Computed values

crystal; space group; case; functional; EA [eV]
Ba2HgSbBi; Cmc21; (100) surface, 4.9 Å film; r²SCAN; 1.52